CuZn with 3.2% Be substituted for Zn by DFT (PBE) -> APB energy on the glide plane 114 mJ/m², antiphase boundary energy γ_APB in the cross-slip plane 92 mJ/m², relative lattice constant change Δa/a due to the solute -0.459 %, site exchange energy E_ex 0.48 eV
β-Li₃PO₄ by r2SCAN meta-GGA -> computed band gap 6.83 eV [experiment: Li3PO4 (γ, Pnma): band gap 8.0 eV (single crystal)]
Ni₂Mg₃Tb₂ in Cmmm by r2SCAN meta-GGA (remark: 4f moments left out) -> magnetic moment 0.00 μB/atom
ThNF in R3̄m by an optimally tuned hybrid (PBE-based) -> SR exact-exchange weight from optimal tuning 17.2 %, spread of the Wannier function used for tuning 2.70 Å²
GaIrSr in P4/nmm by r2SCAN meta-GGA -> crystal density 8.55 g cm⁻³, signed distance to the hull of all other phases (positive above) 78 meV/atom, cohesive energy 4.45 eV atom⁻¹, electronic DOS g(E_F) 0.53 per eV per atom
F/Si₂Ge₁/H stack (strain −1%, 1.5e13 holes/cm²) by Quantum ESPRESSO (PBE, charged gate) -> Stark-induced change in the band gap -85 meV, CET 1.91 nm
0.95 µm of InP, doped to 1e15 cm⁻³ by VASP (PBE) -> breakdown voltage (BV) 34.5 V, log₁₀ tunnelling current density at breakdown 1.57 A/cm², E(α_p = 10⁴ cm⁻¹) 0.300 MV/cm
PdSO₄ in C2/c by HSE06 hybrid DFT -> computed minimum vertical gap between the valence and conduction bands 3.16 eV
Zn₂PdHf₂ in I4/mmm by DFT (PBEsol) -> heat of formation -0.32 eV atom⁻¹
AuCaSb in P6₃/mmc by DFT (PBE) -> crystal density 7.59 g cm⁻³, signed distance to the hull of all other phases (positive above) -128 meV/atom, cohesive energy 3.36 eV atom⁻¹, electronic DOS g(E_F) 0.07 per eV per atom
475 °C-grown Ge_(1−x)Si_x:Ga (x = 50%, Ga concentration 10^17.1 cm⁻³) by VASP (PBEsol) (remark: an upper limit) -> log₁₀(compensating charge density/cm⁻³) 12
TiN-gated HfO₂/SiO₂ (t_HfO₂ = 2.1 nm, t_SiO₂ = 0.5 nm, Al ×1 and Zr ×2 in cap plane, V_O ×3 in O plane, vacancy ×4 in contact plane, C ×1 in 2nd plane) by PBEsol rigid separation -> interfacial work of separation 9.42 J/m^2
Ru₂YSiC in Cmcm by r2SCAN meta-GGA -> magnetic moment 0.00 μB/atom
(001) ZrYTe surface in P4/nmm by DFT (PBE) -> surface energy per unit area 1.11 J/m^2
ZnCu₂SiS₄ in Pnma by r2SCAN meta-GGA -> computed band gap 1.64 eV [experiment: ZnCu2SiS4 (β): optical gap 3.2 eV (powder, approximate, absorption edge of α/β mixture, diffuse reflectance)]
LaAuAl3 in I4mm by DFT (PBE) -> magnetic moment 0.00 μB/atom
Ti3C2P2 in P-3m1, (0001) surface by PET-MAD, on a structure that it relaxed and DFT didn't -> Cl adsorption energy from a machine-learned potential (structure relaxed with the same potential) -0.25 eV, ΔE_ads of OH (ML potential for both geometry optimisation and energy) -0.19 eV, chlorine adsorption energy minus OH adsorption energy, relaxed and evaluated with a machine-learning interatomic potential -0.07 eV
NiPrGe in P4/nmm by r2SCAN meta-GGA -> signed distance to the hull of all other phases (positive above) 43 meV/atom, electronic DOS g(E_F) 0.81 per eV per atom
VNb₆S₈ in P2/m by r2SCAN meta-GGA -> crystal density 5.84 g cm⁻³, cohesive energy 5.65 eV atom⁻¹, electronic DOS g(E_F) 0.328 per eV per atom
Cu₄SrBaSe₄ in Pmn2₁ by HSE06 hybrid DFT -> computed minimum vertical gap between the valence and conduction bands 1.60 eV
weberite (AlMgNa₂F₇) by r2SCAN meta-GGA -> computed minimum vertical gap between the valence and conduction bands 7.91 eV
(111) SnY₃ surface in Pm3̄m by DFT (PBE) -> WF 3.46 eV
HfO2: monoclinic HfO2 with 1 N, 1 Si and 1 H added, and 1 O removed, in charge state +2, structure 892dd3 by our DFT code (PBEsol) -> energy relative to the initial configuration -0.10 eV
CaTl₂O₄ in Fd3̄m by r2SCAN meta-GGA -> crystal density 7.77 g cm⁻³, signed distance to the hull of all other phases (positive above) 21 meV/atom, cohesive energy 3.99 eV atom⁻¹